DFT results

ωB97M-V//ωB97X-D3(BJ) predicts that the protolytic elimination of HCl from WO(NH$_2$)$_3$Cl + NH$_3$ to form WO(NH$_2$)$_4$ in the gas phase has an Eckart tunnelling factor κ at 100 °C for the highest TS of 1, an Eckart tunnelling factor κ at 200 °C for the highest TS of 1, an Eckart tunnelling factor κ at 300 °C for the highest TS of 1 and an Eckart tunnelling factor κ at 400 °C for the highest TS of 1.